r2SCAN+rVV10 gives the reaction W(CO)6 → W(CO)5* + CO (neutral ligand's displacement) on hydroxylated (101) surface of α-cristobalite SiO2, 4.9 OH nm⁻², all single silanols (surface supercell of 1.63 nm²) a length of the new W-O bond in the product of 2.31 Å. r2SCAN+rVV10 predicts that the reaction O-H* + O-WF5* → (O)2WF4* + HF (later ligand exchange; following O-H* + WF6 → O-WF5* + HF; the grafted W is bonded to one O of the surface) on hydroxylated (0001) surface of α-Al2O3 with a bridging OH density of 15.3 nm⁻² (surface supercell of 1.37 nm²) has a length of the new W-O bond in the product of 1.89 Å.